crystal & symmetry & system & functional & result \\
\hline
MnFeCo3PtNi2 & P2/m & +1.2% biaxial strain in the (001) plane & PBEsol & volume 11.5 Å^3/atom \\
PbZrO3 (lead zirconium oxide) & Amm2 & -0.75% [001] uniaxial strain & CHGNet 0.3.0+D3(BJ) (machine-learned potential) & strain energy 0.229 meV/atom; uniaxial tensile stress (negative in compression) -0.647 GPa \\
Pd-Al compound Pd5Al3 & Cmmm & - & HSE06 & DOS near EF (about ±0.2 eV) 0.249 states/eV per atom \\
Mg2CdZn2Se5 (magnesium cadmium zinc selenide) & I-4m2 & +1.2% [100] uniaxial strain & r2SCAN & directionally averaged hole effective mass (harmonic mean) 0.451 m0; strain energy 0.626 meV/atom; uniaxial tensile stress (negative in compression) 0.694 GPa \\
Ru-Al compound Ru7Al2 & P-3m1 & - & PBEsol & ρ 10.36 g cm⁻³; ⟨dNN⟩ 2.528 Å; lattice parameter along the a axis 4.253 Å; unit-cell edge length c 7.796 Å; mean radius of the first coordination shell around the ruthenium site 2.698 Å \\
FrNa2LiCu2P2 & C2/m & - & PBEsol & lattice parameter along the a axis 9.099 Å; lattice parameter b 5.248 Å; unit-cell edge length c 8.293 Å; ρ 4.109 g cm⁻³; ⟨dNN⟩ 2.628 Å; β angle of the conventional unit cell 108.4 degrees \\
Zr3TiAs4 (zirconium titanium arsenide) & P3m1 & - & r2SCAN & lattice parameter along the a axis 3.787 Å; unit-cell edge length c 12.68 Å; ρ 6.551 g cm⁻³; ⟨dNN⟩ 2.658 Å; smallest first-neighbour distance of arsenic 2.550 Å; maximum distance from As to its first-shell neighbors 2.789 Å \\
MgMoF6 (magnesium molybdenum fluoride) & P-31c & -0.8% (0001) biaxial strain & HSE06 & largest on-site spin moment 1.294 μ_B; strain energy 0.283 meV/atom; mean in-plane normal stress in the tension-positive convention -0.430 GPa \\